F6MgRe in R-3 was studied in HSE06, where its computed energy band gap equals 4.13 eV.

Within r2SCAN+rVV10, Br6Rb2Sn in I4/m is found to have a density-of-states mass of conduction electrons of 0.36 m₀, an effective density of states in the conduction band at 300 K of 5.4e+18 cm⁻³, an energy distance from the lowest conduction band to the next of 3.70 eV, a m_h* of 1.6 m₀, a hole density-of-states effective mass of 5.9 m₀ and a N_v at 300 K of 3.6e+20 cm⁻³.

Ni5P4 in P63mc was studied in r2SCAN, where its E_form equals -0.50 eV per atom.

Ag5In2 in Cccm was studied in r2SCAN, where its worst-axis ρ_0λ equals 12.5 ×10⁻¹⁶ Ω m².

Within r2SCAN, SiTiV in I4/mmm is found to have a K_0 of 167 GPa.

Within r2SCAN, Co13Fe4La2 in R3m is found to have an average Bader volume per La atom of 19.5 Å^3, an average Bader volume per Fe atom of 11.7 Å^3 and an average Bader volume per Co atom of 13.2 Å^3.

Within r2SCAN+SOC, Cs2HgN2O6 in C2/m is found to have a spin-orbit-induced spin splitting in the valence band of 0.00 meV, a valence-band spin-splitting constant of 0.00 eV Å, a conduction-band spin splitting of 0.00 meV and a CB spin-splitting coefficient α of 0.00 eV Å.

Ir2W in Cmcm was studied in r2SCAN, where its Drude plasma energy ħΩ_p equals 5.41 eV, its Fermi-surface rms average of v_F equals 5.37 ×10⁵ m/s, its λ × ρ_0 equals 9.73 ×10⁻¹⁶ Ω m², its lowest plasma frequency ω_p equals 4.95 eV, its maximum Drude plasma frequency equals 6.04 eV and its figure of merit ρλ along the optimal transport axis equals 7.80 ×10⁻¹⁶ Ω m².

Within r2SCAN, Fe4MoPt in F-43m is found to have a Drude plasma energy ħΩ_p of 3.65 eV, a Fermi-surface rms average of v_F of 3.42 ×10⁵ m/s, a λ × ρ_0 of 13.0 ×10⁻¹⁶ Ω m² and a spin polarisation of the current of -15 %.

TeY5 in Cm was studied in r2SCAN, where its mean net atomic charge of Y from Bader analysis equals 0.35 e and its mean net atomic charge of Te from Bader analysis equals -1.75 e.

Ag2Au4CaGe in R-3m was studied in r2SCAN, where its interband part of Im ε(ω) at a photon energy of 0.5 eV equals 43, its interband part of Im ε(ω) at a photon energy of 0.75 eV equals 48, its interband part of Im ε(ω) at a photon energy of 1 eV equals 42, its interband part of Im ε(ω) at a photon energy of 1.25 eV equals 45, its interband part of Im ε(ω) at a photon energy of 1.5 eV equals 39 and its interband part of Im ε(ω) at a photon energy of 2 eV equals 20.

Cl6CsGaHf in P-31c was studied in r2SCAN+rVV10 shifted to the HSE06 gap, where its threshold energy for direct absorption of 1 per micrometer equals 4.29 eV, its computed blueshift of the absorption onset from the bandgap equals 0.04 eV, its threshold energy for direct absorption of 10 per micrometer equals 4.29 eV, its direct optical absorption coefficient α at λ = 589 nm equals 0.00 per μm and its limiting efficiency of a 0.5-micrometre-thick solar cell based on the direct absorption spectrum equals 0.0 %.

CsCuScBr6 in P1 was studied in HSE06, where its max abs(m) in Cu atomic spheres equals 0.57 μB.

Within r2SCAN, Au3Pd4Sc in I4/mmm is found to have a Drude plasma energy ħΩ_p of 3.63 eV, a Fermi-surface rms average of v_F of 5.69 ×10⁵ m/s, a λ × ρ_0 of 25.0 ×10⁻¹⁶ Ω m², a lowest plasma frequency ω_p of 3.52 eV, a maximum Drude plasma frequency of 3.84 eV and a figure of merit ρλ along the optimal transport axis of 24.8 ×10⁻¹⁶ Ω m².

Within r2SCAN, FFrO3S in P21/c is found to have a mean net atomic charge of Fr from Bader analysis of 0.96 e, a mean net atomic charge of S from Bader analysis of 4.02 e, a mean net atomic charge of O from Bader analysis of -1.41 e and a mean net atomic charge of F from Bader analysis of -0.74 e.

MnNi5Si in P4/mmm was studied in r2SCAN, where its average Bader volume per Mn atom equals 10.3 Å^3, its average Bader volume per Ni atom equals 12.1 Å^3 and its average Bader volume per Si atom equals 10.3 Å^3.